Simulation summary

When OsIr₃Sb₃Te₂S₃ (No. 146) is calculated with r2SCAN+rVV10, the density is 10.52 g/cm³, the energy above competing phases is 100 meV/atom and the cohesive energy is 4.88 eV/atom.
We ran r2SCAN meta-GGA on Ni₁₇Co₁₆Sc₁₅ (No. 216) and found that its largest atomic moment is 1.77 μB, its magnetisation is 0.39 T, its size of the spin polarisation at Fermi level is 24 % and its lead of parallel spins over the best other order is 38 meV per magnetic atom.
We ran r2SCAN meta-GGA on ScCo8Ru8InAl14 (P-4m2) and found that its volume is 13 Å³ per atom.
We ran r2SCAN meta-GGA on FeBi₃Sr₂O₁₂ (No. 12) and found that its volume is 15 Å³ per atom.
When HfZnCu₂S₄ (No. 121) is calculated with HSE06 hybrid DFT, the computed band gap is 2.4 eV.
When LiBa₇Ca₈O₃₂ (No. 1) is calculated with PBE0, the formation energy is -1.9 eV per atom.
When MoTa₃PtBi₁₁O₂₈(100) (No. 1) is calculated with r2SCAN meta-GGA, the surface energy is 0.6 J/m².
When the (111) surface of Hg2Ta2O7 (Fd-3m) is calculated with r2SCAN+rVV10 (remark: may be polar), the surface energy is 1.4 J/m².
When BeB₂C₂ (No. 164) is calculated with r2SCAN meta-GGA, the volume is 8 Å³ per atom.
When Ir₂Sc₃Si₃ (No. 63) is calculated with r2SCAN meta-GGA, the formation energy is -1.1 eV per atom.
We ran r2SCAN+U on Mo₇Si₁₆PO₄₈ (No. 1) and found that its formation energy is -2.7 eV per atom.
When CsMgAlTe3 (C2/c) is calculated with r2SCAN+rVV10, the computed band gap is 2.6 eV.
We ran r2SCAN meta-GGA on HfPSe (P4/nmm) and found that its bulk modulus is 40 GPa.
When Cu₂₄As₇PoS₃₁I (No. 8) is calculated with r2SCANh, the computed band gap is 0.7 eV.
We ran r2SCAN+rVV10 on the (01-12) surface of Tl7Pb15Bi5O (R3m) and found that its surface energy is 0.4 J/m².
We ran r2SCAN+rVV10 on Ga₂GeTe(110) (No. 122) and found that its surface energy is 0.7 J/m².